{"compound": "InAlP2", "space_group": "Pm", "system": "Pb substituting for In (site 3 of 3), 1 in 6", "method": "HSE12", "remark": "doubtful", "cell spin magnetic moment [μ_B]": 0.000, "maximum spin magnetic moment on a single atom [μ_B]": 0.000}
{"compound": "Na2Li2HfO4", "space_group": "C2/m", "system": "neutral Na vacancy, 27-atom cell", "method": "PBEsol", "cell spin magnetic moment [μ_B]": 1, "maximum spin magnetic moment on a single atom [μ_B]": 0.176}
{"compound": "TiNi4Cu3", "space_group": "I4/mmm", "method": "PBEsol", "bulk elastic modulus [GPa]": 196}
{"compound": "MgHgZn2Te2Se2", "space_group": "P1", "method": "PBEsol", "bulk elastic modulus [GPa]": 49}